Simulation summary

Formula  Space group  Functional  Result
AmSn$_{3}$I$_{8}$  P3m1  r²SCAN+rVV10  in-plane (ab) hole effective mass 1.9 m₀
NdAlO$_{3}$  R$\bar{3}$c  r2SCAN meta-GGA  mean Bader effective charge Q$_{B}$ of Nd 2.20 e; mean Bader effective charge Q$_{B}$ of Al 2.59 e; mean Bader effective charge Q$_{B}$ of O -1.60 e
Sr4FePtO8  Cmmm  r²SCAN+U  C11 202 GPa; C12 67.7 GPa; C13 78.6 GPa; C22 226 GPa; C23 69.2 GPa; C33 202 GPa
CuIn$_{2}$  Fddd  r2SCAN meta-GGA  CIE L* 93; color coordinate a* 0.00; b* value 1; C* (CIELAB color) 1
RhPdPtCu  P4mm  r2SCAN meta-GGA  Rh-site μ$_{spin}$ magnitude (incl. SOC) 1.10 μB; Pd-site μ$_{spin}$ magnitude (incl. SOC) 0.35 μB; Pt-site μ$_{spin}$ magnitude (incl. SOC) 0.33 μB; net spin moment μ$_{S}$ from a spin-orbit calculation 1.77 μB per formula unit
ordered In$_{2.5}$Ga$_{0.5}$Sn  Pbam  r2SCAN meta-GGA  average Bader volume of In 25.7 Å^3; average Bader volume of Ga 20.7 Å^3; average Bader volume of Sn 27.7 Å^3
SrZn(SeO$_{4}$)$_{2}$  R$\bar{3}$  r2SCAN meta-GGA  r2SCAN band gap without spin-orbit coupling 3.97 eV
La$_{3}$Pt$_{4}$Ge$_{6}$  P2$_{1}$/m  r2SCAN meta-GGA  La 5d electron count per atom (filled states) 2.2; occupied La 5d band centre relative to E$_{F}$ -2.90 eV; La 4f electron count per atom (filled states) 0.2; occupied La 4f band centre relative to E$_{F}$ -2.00 eV; Pt 5d electron count per atom (filled states) 8.9; occupied Pt 5d band centre relative to E$_{F}$ -3.99 eV
AcCmV$_{2}$O$_{8}$  I$\bar{4}$m2  r2SCAN meta-GGA  Cm 5f electron count per atom (filled states) 7.1; center of gravity of occupied Cm 5f states relative to the valence band edge E$_{v}$ -0.62 eV; V 3d electron count per atom (filled states) 2.9; V 3d-band center vs. VBM (occupied states) -3.32 eV; O 2p electron count per atom (filled states) 4.8; O 2p-band center vs. VBM (occupied states) -2.31 eV
Ir$_{2}$AuSn$_{4}$  R$\bar{3}$m  r2SCAN meta-GGA  real part of the dielectric function at 633 nm 0.88; imaginary dielectric function ε$_{2}$(633 nm) 15
Y4CO  P2/m  r²SCAN+rVV10  Y-4d N(E$_{F}$) per eV per Y atom 0.89; C-2p N(E$_{F}$) per eV per C atom 0.11; O-2p N(E$_{F}$) per eV per O atom 0.038
Ce$_{6}$Si$_{4}$S$_{17}$  P$\bar{1}$  r2SCAN meta-GGA  electron density-of-states effective mass 17 m₀; effective density of states in the conduction band at 300 K 1.8e+21 cm⁻³; separation between the lowest conduction band and the next one of the same spin 0.01 eV; absolute energy difference between the majority- and minority-spin conduction band edges 0.12 eV; valence-band density-of-states effective mass 13 m₀; valence band effective density of states N$_{v}$ at 300 K 1.2e+21 cm⁻³
KSrPuBr6  P-31c  r²SCAN+U  V$_{zz}$(K) 0.165 ×10²¹ V/m²; EFG asymmetry (K) 0.42; magnitude of e²qQ/h at the K site 0.241 MHz; highest K NQR frequency 0.124 MHz; V$_{zz}$(Sr) 1.59 ×10²¹ V/m²; EFG asymmetry (Sr) 0.09
Y$_{2}$MnPt$_{9}$  P4/mmm  r2SCAN meta-GGA  V$_{zz}$(Y) -0.21 ×10²¹ V/m²; EFG asymmetry (Y) 0.00; V$_{zz}$(Mn) -0.27 ×10²¹ V/m²; EFG asymmetry (Mn) 0.00; magnitude of e²qQ/h at the Mn site 2.17 MHz; highest Mn NQR frequency 0.651 MHz
FeV$_{2}$O$_{6}$  P2$_{1}$/c  r²SCAN+U  net spin moment 0.00 μB/atom
SrScPt2Ga4  Amm2  r2SCAN meta-GGA  V/N 18.6 A^3/atom
Gd6IrI10  P-1  r²SCAN+rVV10  Gd 5d electron count per atom (filled states) 2.0; Gd 4f electron count per atom (filled states) 7.1; Gd 4f-band center vs. VBM (occupied states) -6.07 eV; Ir 5d electron count per atom (filled states) 7.8; Ir 5d-band center vs. VBM (occupied states) -2.98 eV; I 5p electron count per atom (filled states) 5.3
Sc$_{3}$MnCu$_{2}$  P4/mmm  r2SCAN meta-GGA  net spin moment 0.00 μB/atom
U$_{2}$VSe$_{6}$  C2/m  r²SCAN+rVV10  V/N 27.7 A^3/atom
HoAgPb  P63mc  r2SCAN meta-GGA  mean ε2 over 800–2500 nm (interband only, no Drude term) 16
MgSn(AsO$_{4}$)$_{2}$  C2/m  r²SCAN shifted to the HSE06 gap  RI at 589 nm (along b) 1.79; RI at 589 nm (vibration direction 20° from a) 1.79; n at 589 nm along the indicatrix axis 21° from the crystallographic c axis 1.84
CaBe2Ge2-type GdIr$_{2}$Si$_{2}$  -  r2SCAN meta-GGA  mean Bader effective charge Q$_{B}$ of Gd 1.69 e; mean Bader effective charge Q$_{B}$ of Ir -1.93 e; mean Bader effective charge Q$_{B}$ of Si 1.08 e
Rb$_{4}$Pu$_{3}$HfSe$_{8}$  R$\bar{3}$m  r²SCAN+rVV10  density of states at the Fermi level 0.52 per eV per atom
Li3MnFeO6  C2  r²SCAN+U  formation energy relative to the convex hull 68 meV atom⁻¹; density 3.82 g/cm3